| compound | space group | case | functional | remark | initial-state ΔBE(Sc 2p) vs. defect-free crystal (single atom at r = 3.0 Å from defect center) [eV] | Sc 2p binding energy shift from the defect-free crystal in the initial-state approximation, for one atom 3.1 Å from the defect centre (lower value of 2 site types at this distance) [eV] | Sc 2p BE(defective) − BE(pristine), initial state only, single atom, higher-valued of 2 kinds of site at 3.1 Å from the defect centre [eV] | initial-state ΔBE(Sc 2p) vs. defect-free crystal (single atom at r = 3.5 Å from defect center) [eV] | initial-state ΔBE(Sc 2p) vs. defect-free crystal (single atom at r = 3.6 Å from defect center) [eV] | initial-state ΔBE(Sc 2p) vs. defect-free crystal (single atom at r = 3.7 Å from defect center) [eV] |
|---|---|---|---|---|---|---|---|---|---|---|
| cubic scandium oxide | Ia-3 | nitrogen-vacancy pair (N_O–v_Sc), charge +2, on the Sc site with 6 O at 2.08 to 2.16 Å | r2SCAN meta-GGA | such values missed their lab check, which had only other elements | 0.20 | 0.35 | 0.51 | 0.58 | 0.56 | 0.12 |